Simulation summary

zinc blende GaAs [F-43m, cubic], chromium-for-gallium substitution (Cr_Ga), net spin 2 μB at charge +1 and 3 μB at charge 0; HSE06 hybrid DFT (remark: may be a broken-symmetry spin state; such values missed their lab check); lattice relaxation energy in charge state +1, starting from the relaxed structure of charge state 0 0.13 eV; HR factor, q = +1, starting at the q = 0 geometry 10; 1D effective phonon energy ħΩ, charge +1, +1/0 CCD 12 meV; lattice relaxation energy in charge state 0, starting from the relaxed structure of charge state +1 0.15 eV; HR factor, q = 0, starting at the q = +1 geometry 11; 1D effective phonon energy ħΩ, charge 0, +1/0 CCD 13 meV